Simulation summary

[r2SCAN-L] CrPt₅P (space group P4/mmm, No. 123), no spin: theoretical electronic band gap = 0.00 eV
[HSE] TeOCl₄ (space group I4/m, No. 87): theoretical electronic band gap = 2.18 eV
[HSE12] GeHgS2 (space group P3m1): theoretical electronic band gap = 0.00 eV
[PBE0@PBE] RbLiSe (space group P4/nmm, No. 129), -2.4% uniaxial strain along [100]: theoretical electronic band gap = 4.08 eV
[TPSS] AlB2-type HfB₂ (space group P6/mmm, No. 191), +3% uniaxial strain along [1-100]: theoretical electronic band gap = 0.00 eV [lab value: unstrained HfB2 (P6/mmm): band gap 0 eV (a metal, no gap)]
[HSE] RuCo₂GeSi₂ (space group Amm2, No. 38), -1% uniaxial strain along [001]: theoretical electronic band gap = 0.00 eV
[HISS] Fe2MnNi4 (space group Imm2): theoretical electronic band gap = 0.00 eV
[M06-HF] Au2AlGaSSe3 (space group P1): theoretical electronic band gap = 7.41 eV
[GW (G₀W₀@r2SCAN)] CuAgPO₃ (space group Pc, No. 7): theoretical electronic band gap = 1.93 eV
[r2SCANh] NaLi₂Ba₃SbBi₂ (space group Amm2, No. 38): theoretical electronic band gap = 1.39 eV
[r²SCAN] BaRhSi (space group P2₁3, No. 198), -2% biaxial strain in the (110) plane: theoretical electronic band gap = 0.00 eV
[HSE] BAl₃N₂P₂ (space group P3m1, No. 156): theoretical electronic band gap = 0.00 eV
[PBEsol+U] MnSnSb₂O₈ (space group Cmmm, No. 65) (remark: not the ground state): theoretical electronic band gap = 0.00 eV
[M06-2X] C₁₄H₁₄Cl₂N₂OZn (space group P1̄, No. 2): theoretical electronic band gap = 5.26 eV
[GGA-PBEsol] ScFeSb (space group P63mc), spins ferromagnetic: theoretical electronic band gap = 0.00 eV
[GW (G₀W₀@r2SCAN)] Zn₄S₂SeTe (space group Pm, No. 6), -1.6% biaxial strain in the (001) plane: theoretical electronic band gap = 1.87 eV
[HISS] Ti₂Nb₂CrN₅ (space group R3̄m, No. 166), R-3m order with 29% unlike pairs: theoretical electronic band gap = 0.00 eV
[r2SCAN+rVV10] LiAgAl₂Sn₂Se₈ (space group Imm2, No. 44), +1.5% uniaxial strain along [001]: theoretical electronic band gap = 0.43 eV
[BEEF-vdW] Mo2Co (space group I4/mcm): theoretical electronic band gap = 0.00 eV
[SCAN+rVV10] KLiZnS2 (space group I-4m2): theoretical electronic band gap = 3.15 eV
[optB88-vdW] Nb₄InGaC₂ (space group P6̄m2, No. 187), -0.8% biaxial strain in the (0001) plane: theoretical electronic band gap = 0.00 eV
[HSEsol] CsNaInBi (space group R3m, No. 160): theoretical electronic band gap = 0.64 eV
[HSE] MnCu₂Ga (space group Fm3̄m, No. 225), started as Fm-3m: theoretical electronic band gap = 0.00 eV
[HSE] BeCd₃Te₄ (space group P4̄m2, No. 115): theoretical electronic band gap = 1.86 eV
[vdW-DF-C09] BaP3 (space group P21/c): theoretical electronic band gap = 1.18 eV
[optB88-vdW] Pt₅Ni₄Co (space group P4/mmm, No. 123): theoretical electronic band gap = 0.00 eV
[LDA] C₅H₇Br₂N₅ (space group Pnma, No. 62): theoretical electronic band gap = 2.30 eV
[evGW0@r2SCAN] CaSrTi2O6 (space group I-42m), at 4 GPa: theoretical electronic band gap = 4.28 eV
[HSE12s] Na2AgAuS2 (space group P-6m2): theoretical electronic band gap = 0.00 eV
[HISS] Xe (space group P63/mmc): theoretical electronic band gap = 7.86 eV [lab value: Xe (solid): band gap 9.3 eV (direct)]
[TM] YZnPb (space group P6₃/mmc, No. 194): theoretical electronic band gap = 0.00 eV
[HSE06+D3(BJ)] C6N4 (space group P21/c), +0.8% biaxial strain in the (010) plane: theoretical electronic band gap = 3.01 eV